When a (0 1 0)-oriented O5 Rb3 Ta1 surface [P2_1/c] is calculated with r2SCAN, the specific surface energy is 0.2 J m-2.
When ZrNbCN [P63mc] is calculated with r2SCAN, the D_calc is 7.47 g/cm3, the ΔE vs. competing phases is 17 meV per atom, the E_coh is 7.40 eV/atom and the electronic DOS g(EF) is 0.02 per eV per atom.
We ran r²SCAN with spin-orbit coupling on Cu1 Lu1 Te4 Zn2 [R3m] and found that its conduction-band-edge spin splitting calculated with r²SCAN is 0.000 meV, its r2SCAN k-linear spin-splitting coefficient at the CBM is 0.24 eV Å, its Rashba-like share of the spin pattern at the bottom of the conduction band (r2SCAN meta-GGA) is 61 %, its fraction of the CBM spin texture along a single axis (r2SCAN) is 99 %, its overall uniaxial spin fraction at the conduction band minimum in r²SCAN is 44 % and its valley splitting at the valence band maximum (r2SCAN) is 0.000 meV.
We ran r2SCAN on the (110) surface of Be2InGa3Sn2As8 [P-4] and found that its specific surface energy is 0.8 J m-2.
When La2 O5 Y2 [R-3m] is calculated with r2SCAN, the G is 56 GPa and the elastic modulus (E) is 148 GPa.
When Fe1 Mn1 O21 Pb6 Si6 Tl1 [R-3] is calculated with r2SCAN, the largest atomic magnetic moment is 4.32 Bohr magnetons, the spontaneous magnetization is 0.00 T and the energy of the lowest non-ferromagnetic order relative to the ferromagnetic state is -4 meV per magnetic atom.
We ran r2SCAN on Dy1 Hf1 I1 N2 [P3m1] and found that its D_calc is 8.60 g/cm3 and its ΔE vs. competing phases is 98 meV per atom.
When Er2 Hf1 S5 [C2/m] is calculated with r2SCAN, the bulk modulus K is 46 GPa.